Computed values

r2SCAN run on C14 YOs2 (space group P63/mmc) (remark: not checked against measurements; the lattice has imaginary phonons at 295 K in one or more functionals) finished: A_FS (sum of spin-up and spin-down) = 29.1 Å⁻², v_F (Fermi-surface average) = 3.53 ×10⁵ m/s, electronic density of states at the Fermi energy, N(E_F) = 1.07 states/(eV atom)
RPBE run on LiIr3 (space group Imm2) (remark: not checked against measurements) finished: A_FS (sum of spin-up and spin-down) = 38.7 Å⁻², v_F (Fermi-surface average) = 5.47 ×10⁵ m/s, electronic density of states at the Fermi energy, N(E_F) = 0.734 states/(eV atom)
PBEsol run on HfOsP (space group P-62m) (remark: not checked against measurements; the lattice has imaginary phonons at 295 K in one or more functionals) finished: A_FS (sum of spin-up and spin-down) = 19.9 Å⁻², v_F (Fermi-surface average) = 3.31 ×10⁵ m/s, electronic density of states at the Fermi energy, N(E_F) = 0.703 states/(eV atom)